Calculated properties

When monoclinic Cu2CdGeSe3Te (#8) (+1% uniaxial strain along [010], other dimensions held) is calculated with DFT-PBEsol, the calculated band-gap energy is 0.0 eV.

We ran LC-ωPBE on trigonal YBiO2S (#156) (on the lattice of LaBiO2S) and found that its calculated band-gap energy is 7.8 eV.